First-principles data

Q: What does r2SCAN give for a neutral Zn vacancy defect (Vac_Zn) (site 3 of 3) in monoclinic CdZn3Se4 (Cm) (32 atoms/cell)?
A: The average outward displacement of the defect's nearest neighbors is -0.056 angstrom and the maximum host-atom displacement is 0.258 angstrom.

Q: What does r2SCAN give for a Sr-on-K substitution (Sr_K) in monoclinic KNN (Pm) (1 in every 4 substituted) (remark: doubtful)?
A: The substitution energy E_sub is -2.30 eV.

Q: What does rev-vdW-DF2 give for a neutral In-on-Rh antisite (In_Rh) in tetragonal MgRh2In (P4/mmm) (32 atoms/cell)?
A: The density of states within about 0.4 eV of the Fermi energy is 0.286 states/eV per atom.

Q: What does r2SCAN give for the (1 1 0) facet of tetragonal ZrNb3C2N2 (P4/mmm) (t_film = 6.7 Å)?
A: The mean NN distance is 2.160 angstrom, the slab thickness d between the centres of the outermost atoms is 4.756 angstrom and the separation of the closest pair of atoms is 2.013 angstrom.

Task: estimate the r2SCAN result for Zn substituting for Al (next to 4 Al, 2 Nb and 6 Ti) in Ti2NbAl3 (Cmmm) (1 in 18).
Answer: lattice parameter a 3.974 angstrom, lattice constant b 11.96 angstrom, c-axis lattice parameter 4.079 angstrom, average of the 12 shortest interatomic distances from the doping site 2.831 angstrom and change in average atomic volume -0.271 %

Task: estimate the PET-OMAD-S (machine-learned potential) result for the (1 0 1) facet of tetragonal ScMo2Al4 (I4/mmm) (t_film = 12.3 Å).
Answer: surface energy γ 1.94 J m-2

Q: What does r2SCAN give for the (1 1 0) facet of tetragonal TiMo2 (I4/mmm) (t_film = 8.8 Å)?
A: The surface energy γ is 2.59 J m-2.

Q: What does PBEsol+SOC give for the (10-10) facet of rhombohedral Ba2RhNi2 (R-3m) (t_film = 3.7 Å) (remark: doubtful: a label or description may not fit the structure that was computed)?
A: The density of states within about 0.2 eV of the Fermi energy is 1.215 states/eV per atom and the maximum spin magnetic moment on a single atom is 0.399 Bohr magnetons.

Task: estimate the OFR2 result for Pd substituting for Ag (site 4 of 4) in Ag4CdGe2S7 (Cc) (1 in 8).
Answer: net spin magnetisation per cell 1 Bohr magnetons and maximum spin magnetic moment on a single atom 0.473 Bohr magnetons

Q: What does HSE12s give for the (1 0 0) facet of triclinic Ni8SnAs2 (P-1) (t_film = 8.2 Å)?
A: The computed band gap Eg is 0.00 eV.

Task: estimate the r2SCAN result for an Au-on-Rh substitution (Au_Rh) (next to 2 Cu, 6 Mg and 6 Rh) in monoclinic Mg5Rh6Cu (C2/m) (1 in every 12 substituted).
Answer: substitution energy E_sub -0.73 eV

Q: What does HSE06 give for a neutral S vacancy defect (Vac_S) (site 4 of 4) in monoclinic CaB2S4 (Cc) (42 atoms/cell)?
A: The computed largest gap near EF is 3.137 eV and the computed ε(lowest unoccupied) − ε(highest occupied) is 3.137 eV.

Q: What does HSE06 give for Pt substituting for Ge in β-Ge3N4 (P63/m) (1 in 12)?
A: The c-axis lattice parameter is 3.073 angstrom, the average of the 4 shortest interatomic distances from the doping site is 2.000 angstrom and the change in average atomic volume is -0.232 %.

Task: estimate the HSEsol result for hexagonal CsRbLa2O4 (P-6m2).
Answer: computed lowest direct band-gap energy E_dir 4.405 eV

Q: What does LDA give for the (1 1 0) facet of tetragonal Cd2OTe (I-42d) (t_film = 8.2 Å)?
A: The computed band gap Eg is 0.53 eV.

Task: estimate the BEEF-vdW result for tetragonal V4FeGe3 (I4/mcm).
Answer: density of states within about 0.4 eV of the Fermi energy 0.878 states/eV per atom, spin polarisation near the Fermi level -2.12 % and maximum spin magnetic moment on a single atom 2.045 Bohr magnetons